{"compound": "ordered In₀.₅Ga₀.₅S₀.₂₅Se₀.₇₅", "space_group": "P1", "system": "neutral Va(Se) (site 4 of 6), supercell size: 32 atoms", "method": "r2SCAN+D3(BJ)", "mean outward displacement of first-shell atoms from the defect site [angstrom]": -0.131, "maximum host-atom displacement [angstrom]": 0.424}